We ran rev-vdW-DF2//r²SCAN+rVV10 on the reaction Cd* + 2 F* + 2 Ga(NMe2)3(g) → Cd vacancy + Cd(NMe2)2(g) + 2 GaF(NMe2)2(g) at a top Cd atom (originally bonded to 7 F) on CdF<sub>2</sub> (111) (1.50 nm² surface cell) (remark: r2SCAN+rVV10 missed its lab check on which materials etch) and found that its overall reaction energy per atom removed is 3.59 eV. When the reaction Al* + 3 F* + Hhfac(g) → Al vacancy + AlF2(hfac)(g) + HF(g) at a top Al atom (originally bonded to 6 F) on 6-coordinate surface site on α-AlF<sub>3</sub>(01-12) (1.92 nm² surface cell) is calculated with r²SCAN+rVV10 (remark: this method missed its lab check on which materials etch), the overall reaction energy per atom removed is 4.81 eV. When the reaction Zr* + 4 F* + 4 CH3COOH(g) → Zr vacancy + Zr(CH3COO)4(g) + 4 HF(g) at a top Zr atom (originally bonded to 6 F) on (100) crystal plane of beta-phase ZrF<sub>4</sub>, as a surface (1.54 nm² surface cell) is calculated with r²SCAN+rVV10 (remark: this method missed its lab check on which materials etch), the overall reaction energy per atom removed is 3.82 eV. We ran ωB97M-V//r²SCAN+rVV10 on the reaction Ga* + 3 F* + HBr(g) → Ga vacancy + GaF2Br(g) + HF(g) at a top Ga atom (originally bonded to 5 F) on GaF3(01-12) at its fivefold site (2.01 nm² cell) (remark: r2SCAN+rVV10 missed its lab check on which materials etch) and found that its overall reaction energy per atom removed is 3.97 eV. When the reaction Li* + F* + 2 PEt3(g) → Li vacancy + LiF(PEt3)2(g) at a top Li atom (originally bonded to 5 F) on LiF(100) (1.18 nm² cell) is calculated with RPBE//r²SCAN+rVV10 (remark: not checked against measurements), the overall reaction energy per atom removed is 2.30 eV. We ran r²SCAN+rVV10 on the reaction Hf* + 4 F* + 4 H2O(g) → Hf vacancy + Hf(OH)4(g) + 4 HF(g) at a top Hf atom (originally bonded to 6 F; already out on the surface, 6.3 Å from its lattice site) on m-HfO<sub>2</sub>(-111) fluorinated to 18.3 F per nm² (rebuilt surface structure, A<sub>cell</sub> = 1.31 nm²) (remark: this method missed its lab check on which materials etch; the surface has many rebuilt forms, and lower ones may exist; the surface is metastable, as it has a lower form) and found that its overall reaction energy per atom removed is 4.86 eV. When the reaction Fe* + 2 CH3COOH(g) → Fe(CH3COO)2(g) + H2(g) at the added Fe atom (originally bonded to 4 Fe) on Fe(110) with an adatom (1.44 nm² cell) is calculated with rev-vdW-DF2//r²SCAN+rVV10 (remark: not checked against measurements; its electronic state is in doubt), the overall reaction energy per atom removed is 0.67 eV. When the reaction Hf* + 4 F* + 2 HI(g) → Hf vacancy + HfF2I2(g) + 2 HF(g) at a top Hf atom (originally bonded to 6 F) on amorphous HfOF2 (1.39 nm² cell) is calculated with r²SCAN+rVV10 (remark: this method missed its lab check on which materials etch; one site of one small amorphous model), the overall reaction energy per atom removed is 3.59 eV. We ran ωB97M-V//r²SCAN+rVV10 on the etch reaction LaCl3(s) + 3 Hdmae(g) → La(dmae)3(g) + 3 HCl(g) (dmae = 2-dimethylaminoethoxide) of solid LaCl<sub>3</sub> in P63/m (remark: only r2SCAN+rVV10 has a lab check's verdict) and found that its overall reaction energy per atom removed is 4.13 eV. We ran RPBE//r²SCAN+rVV10 on the reaction Sn* + 4 F* + 2 CH3OH(g) → Sn vacancy + SnF2(OCH3)2(g) + 2 HF(g) at a top Sn atom (originally bonded to 6 F) on SnF4(001) (1.65 nm² cell) (remark: r2SCAN+rVV10 missed its lab check on which materials etch) and found that its overall reaction energy per atom removed is 2.04 eV. When the reaction Sn* + 4 F* + HBr(g) → Sn vacancy + SnF3Br(g) + HF(g) at a top Sn atom (originally bonded to 5 O and 1 F) on fluorinated rutile SnO<sub>2</sub>(110) (9.3 F/nm²) (1.29 nm² surface cell) is calculated with HSE06-D3(BJ)//r²SCAN+rVV10 (remark: r2SCAN+rVV10 missed its lab check on which materials etch; sensitive to the slab's thickness), the overall reaction energy per atom removed is 5.03 eV. When the reaction Y* + 3 F* + 3 Ga(NMe2)3(g) → Y vacancy + Y(NMe2)3(g) + 3 GaF(NMe2)2(g) at a top Y atom (originally bonded to 3 O and 3 F) on F-terminated bixbyite Y<sub>2</sub>O<sub>3</sub>(111) (3.1 F nm⁻²) (1.94 nm² surface cell) is calculated with HSE06-D3(BJ)//r²SCAN+rVV10 (remark: r2SCAN+rVV10 missed its lab check on which materials etch), the overall reaction energy per atom removed is 10.69 eV.